Simulation summary

Pt8Ge (I4/mmm) by DFT-r2SCAN -> incompressibility 255 GPa
LaMg2AuGe (I4mm, no. 107) by DFT-r2SCAN -> real dielectric function ε1(633 nm) -5.3, imaginary part of the dielectric constant at a wavelength of 633 nm 27
ZnF2 (Pbcn) by DFT-r2SCAN -> incompressibility 110 GPa; vs measured: ZnF2 (P42/mnm): bulk modulus = 105 GPa
CoF2 (P42/mnm) by r²SCAN+U -> effective electron mass in the c direction 7.8 m_e